Simulation summary

MgSnP2 (space group I-42d) / AMSET without the carriers' screening of phonons (r²SCAN's bands fitted to HSE06's, with spin-orbit coupling) / mobility of holes at 600 K by AMSET 27 cm²/(V s) / peak power factor with holes at 600 K by AMSET 26.8 μW/(cm K²) / Seebeck coefficient with 10¹⁹ holes per cm³ at 600 K by AMSET 444 μV/K / peak figure of merit with holes at 600 K for an assumed lattice 0.83 / mobility of holes at 600 K by AMSET along the second-best axis 26 cm²/(V s) / rate at which polar phonons scatter holes in the pure crystal at 600 K 80.6 per ps
orthorhombic BeSiN2 / AMSET without the carriers' screening of phonons (r²SCAN's bands fitted to HSE06's, with spin-orbit coupling) / mobility of holes at 600 K by AMSET 9 cm²/(V s) / peak power factor with holes at 600 K by AMSET 10.4 μW/(cm K²) / Seebeck coefficient with 10¹⁹ holes per cm³ at 600 K by AMSET 497 μV/K / peak figure of merit with holes at 600 K for an assumed lattice 0.50 / mobility of holes at 600 K by AMSET along the second-best axis 7 cm²/(V s) / rate at which polar phonons scatter holes in the pure crystal at 600 K 95.0 per ps
CuPt-ordered In0.5Ga0.5P (space group R3m) / AMSET without the carriers' screening of phonons (r²SCAN's bands fitted to HSE06's, with spin-orbit coupling) / mobility of holes at 600 K by AMSET 72 cm²/(V s) / peak power factor with holes at 600 K by AMSET 28.5 μW/(cm K²) / Seebeck coefficient with 10¹⁹ holes per cm³ at 600 K by AMSET 378 μV/K / peak figure of merit with holes at 600 K for an assumed lattice 0.88 / mobility of holes at 600 K by AMSET along the second-best axis 94 cm²/(V s) / rate at which polar phonons scatter holes in the pure crystal at 600 K 46.5 per ps
half-Heusler ScRhTe, temperature: 600, bands: hse06, carriers: holes, doping: 19 / AMSET without the carriers' screening of phonons (r²SCAN's bands fitted to HSE06's, with spin-orbit coupling) / mobility of holes at 600 K by AMSET 133 cm²/(V s) / mobility of holes at 600 K by AMSET along the second-best axis 133 cm²/(V s) / share of polar phonons in the pure crystal's scattering of holes at 600 K 95 % / rate at which polar phonons scatter holes in the pure crystal at 600 K 40.5 per ps / mobility with 10¹⁹ holes per cm³ at 600 K by AMSET 102 cm²/(V s) / conductivity with 10¹⁹ holes per cm³ at 600 K by AMSET 163 S/cm
Ca3Ga2P4 (space group C2/c) / AMSET without the carriers' screening of phonons (r²SCAN's bands fitted to HSE06's, with spin-orbit coupling) / mobility of holes at 600 K by AMSET 31 cm²/(V s) / peak power factor with holes at 600 K by AMSET 4.0 μW/(cm K²) / Seebeck coefficient with 10¹⁹ holes per cm³ at 600 K by AMSET 261 μV/K / peak figure of merit with holes at 600 K for an assumed lattice 0.20 / mobility of holes at 600 K by AMSET along the second-best axis 22 cm²/(V s) / rate at which polar phonons scatter holes in the pure crystal at 600 K 137.7 per ps
chalcopyrite AgGaSe2 (space group I-42d) / AMSET without the carriers' screening of phonons (r²SCAN's bands fitted to HSE06's, with spin-orbit coupling) / mobility of holes at 600 K by AMSET 16 cm²/(V s) / peak power factor with holes at 600 K by AMSET 9.2 μW/(cm K²) / Seebeck coefficient with 10¹⁹ holes per cm³ at 600 K by AMSET 388 μV/K / peak figure of merit with holes at 600 K for an assumed lattice 0.37 / mobility of holes at 600 K by AMSET along the second-best axis 14 cm²/(V s) / rate at which polar phonons scatter holes in the pure crystal at 600 K 135.7 per ps
KSn (space group I4_1/acd) / AMSET without the carriers' screening of phonons (r²SCAN's bands fitted to HSE06's, with spin-orbit coupling) / mobility of holes at 600 K by AMSET 7 cm²/(V s) / peak power factor with holes at 600 K by AMSET 2.7 μW/(cm K²) / Seebeck coefficient with 10¹⁹ holes per cm³ at 600 K by AMSET 356 μV/K / peak figure of merit with holes at 600 K for an assumed lattice 0.14 / mobility of holes at 600 K by AMSET along the second-best axis 7 cm²/(V s) / rate at which polar phonons scatter holes in the pure crystal at 600 K 212.4 per ps
Mg3Te2Se (space group Cc) / AMSET without the carriers' screening of phonons (r²SCAN's bands fitted to HSE06's, with spin-orbit coupling) / mobility of holes at 600 K by AMSET 4 cm²/(V s) / peak power factor with holes at 600 K by AMSET 4.8 μW/(cm K²) / Seebeck coefficient with 10¹⁹ holes per cm³ at 600 K by AMSET 460 μV/K / peak figure of merit with holes at 600 K for an assumed lattice 0.25 / mobility of holes at 600 K by AMSET along the second-best axis 3 cm²/(V s) / rate at which polar phonons scatter holes in the pure crystal at 600 K 247.5 per ps
ThPtSn (space group F-43m), temperature: 600, carriers: holes, doping: 19 / AMSET, without screening, in r²SCAN with spin-orbit coupling / mobility of holes at 600 K by AMSET 149 cm²/(V s) / Seebeck coefficient with 10¹⁹ holes per cm³ at 600 K by AMSET 476 μV/K / peak power factor with holes at 600 K by AMSET 156.1 μW/(cm K²)
Ba3TaSb3O (space group Pnma) / AMSET without the carriers' screening of phonons (r²SCAN's bands fitted to HSE06's, with spin-orbit coupling) / mobility of holes at 600 K by AMSET 5 cm²/(V s) / peak power factor with holes at 600 K by AMSET 2.9 μW/(cm K²) / Seebeck coefficient with 10¹⁹ holes per cm³ at 600 K by AMSET 382 μV/K / peak figure of merit with holes at 600 K for an assumed lattice 0.15 / mobility of holes at 600 K by AMSET along the second-best axis 6 cm²/(V s) / rate at which polar phonons scatter holes in the pure crystal at 600 K 293.8 per ps
Sr2P2Se6 (space group P21/c) / AMSET without the carriers' screening of phonons (r²SCAN's bands fitted to HSE06's, with spin-orbit coupling) / mobility of holes at 600 K by AMSET 1 cm²/(V s) / peak power factor with holes at 600 K by AMSET 2.3 μW/(cm K²) / Seebeck coefficient with 10¹⁹ holes per cm³ at 600 K by AMSET 513 μV/K / peak figure of merit with holes at 600 K for an assumed lattice 0.13 / mobility of holes at 600 K by AMSET along the second-best axis 1 cm²/(V s) / rate at which polar phonons scatter holes in the pure crystal at 600 K 469.3 per ps
Mg2BN2Br (space group C2/c) / AMSET without the carriers' screening of phonons (r²SCAN's bands fitted to HSE06's, with spin-orbit coupling) / mobility of holes at 600 K by AMSET 1 cm²/(V s) / peak power factor with holes at 600 K by AMSET 1.9 μW/(cm K²) / Seebeck coefficient with 10¹⁹ holes per cm³ at 600 K by AMSET 524 μV/K / peak figure of merit with holes at 600 K for an assumed lattice 0.11 / mobility of holes at 600 K by AMSET along the second-best axis 1 cm²/(V s) / rate at which polar phonons scatter holes in the pure crystal at 600 K 1000.9 per ps
sphalerite ZnTe / AMSET without the carriers' screening of phonons (r²SCAN's bands fitted to HSE06's, with spin-orbit coupling) / mobility of holes at 600 K by AMSET 41 cm²/(V s) / peak power factor with holes at 600 K by AMSET 14.7 μW/(cm K²) / Seebeck coefficient with 10¹⁹ holes per cm³ at 600 K by AMSET 357 μV/K / peak figure of merit with holes at 600 K for an assumed lattice 0.58 / mobility of holes at 600 K by AMSET along the second-best axis 41 cm²/(V s) / rate at which polar phonons scatter holes in the pure crystal at 600 K 82.5 per ps
BaAg4Se3 (space group Cmcm) / AMSET without the carriers' screening of phonons (r²SCAN's bands fitted to HSE06's, with spin-orbit coupling) / mobility of holes at 600 K by AMSET 17 cm²/(V s) / peak power factor with holes at 600 K by AMSET 3.7 μW/(cm K²) / Seebeck coefficient with 10¹⁹ holes per cm³ at 600 K by AMSET 302 μV/K / peak figure of merit with holes at 600 K for an assumed lattice 0.20 / mobility of holes at 600 K by AMSET along the second-best axis 6 cm²/(V s) / rate at which polar phonons scatter holes in the pure crystal at 600 K 260.6 per ps
ordered GaSb0.5P0.5 (space group I-42d) / AMSET without the carriers' screening of phonons (r²SCAN's bands fitted to HSE06's, with spin-orbit coupling) / mobility of holes at 600 K by AMSET 149 cm²/(V s) / peak power factor with holes at 600 K by AMSET 39.8 μW/(cm K²) / Seebeck coefficient with 10¹⁹ holes per cm³ at 600 K by AMSET 350 μV/K / peak figure of merit with holes at 600 K for an assumed lattice 1.04 / mobility of holes at 600 K by AMSET along the second-best axis 140 cm²/(V s) / rate at which polar phonons scatter holes in the pure crystal at 600 K 22.8 per ps
CsLaZnTe3 (space group Cmcm) / AMSET without the carriers' screening of phonons (r²SCAN's bands fitted to HSE06's, with spin-orbit coupling) / mobility of holes at 600 K by AMSET 5 cm²/(V s) / peak power factor with holes at 600 K by AMSET 2.8 μW/(cm K²) / Seebeck coefficient with 10¹⁹ holes per cm³ at 600 K by AMSET 379 μV/K / peak figure of merit with holes at 600 K for an assumed lattice 0.15 / mobility of holes at 600 K by AMSET along the second-best axis 2 cm²/(V s) / rate at which polar phonons scatter holes in the pure crystal at 600 K 398.9 per ps